First-principles data

| formula | symmetry | system | functional | remark | result |
|---|---|---|---|---|---|
| gaseous WO | - | - | PBE0-D3(BJ) | spin-orbit coupling is treated only roughly; a ground state's spin is unsure | permanent dipole moment 2.10 D; HOMO level -5.72 eV; calculated HOMO-LUMO separation 3.05 eV; zero-point vibrational energy 6.7 kJ/mol; standard-state entropy at 298 K 235 J/(mol K); harmonic wavenumber of the most intense infrared absorption 1126 cm^-1 |
| Pb2ZrTiO6 | R3m | Zn replacing Pb, Wyckoff 3a site, 9-fold coordinated by O, mean neighbour distance 2.77 Å | r2SCAN with HSE06 band edges | may be too deep; the carriers may be the host's own; a charge may not be stable; the host's gap is unsure; the carriers probably lie mostly on the host's atoms | charge-state transition level (0/2-) referenced to the VBM 3.18 eV; charge-state transition level (0/2-) under the CBM 0.70 eV |